Calculated properties

1. a-SiO2 with 4.1 surface OH sites per nm², band of the bend of OH bonded to Si (mixed with the Si-O stretch of OH bonded to Si; motion of the slab's own bonds; the 4th highest in wavenumber of 4 such; 3 modes per cell), 1.5 nm² cell: r2SCAN+rVV10 (remark: one small patch, and a learned potential made the glass; less sure, as it couples to atoms that were held) share of the assigned vibration in the band 54 %